Cl₆Cs₂InNa (space group Fm3̄m) by r²SCAN → volume 30 Å³/atom
Br₃GeRb (space group P2₁2₁2₁) by r2SCAN+rVV10 → density 4.07 g/cm³, energy above competing phases -9 meV/atom, cohesive energy 3.06 eV/atom
ZrTe3I2O18 (space group P-3) by HSE → calculated band gap 2.7 eV
Co₂SnTh (space group Fm3̄m) by r²SCAN → largest atomic moment 1.36 μB, magnetisation 0.33 T, size of the spin polarisation at Fermi level 0.0 %, lead of parallel spins over the best other order 118 meV per magnetic atom